Formula  System  Method  Remark  Initial-state indium 1s core-electron binding energy minus its mean value in the film without defects [eV]  Initial-state indium 1s core-electron binding energy minus that of the same atom without the defect [eV]
InGaZnO$_4$ (amorphous, low density, 5.53 g/cm³)  In atom (with a share of the trapped electrons; neighbours O at 2.11, 2.13 and 2.41 Å; nearest metal Zn at 2.61 Å; 4.38 Å from the defect) at interstitial H (charge -1; as a hydroxyl; nearest metals Zn at 2.5 Å, Zn at 2.5 Å, Zn at 2.7 Å, Zn at 3.2 Å and Zn at 3.6 Å)  r2SCAN  not checked against measurements; a learned potential made the glass; it may ionize in a larger cell; metals trap two of the electrons, and in HSE06 such forms are almost never as stable as charge +1; includes a lasting rearrangement of the glass; without the cell's charged background, about 0.2 eV higher per unit of positive charge; with the core hole its sign may differ  -0.19  0.07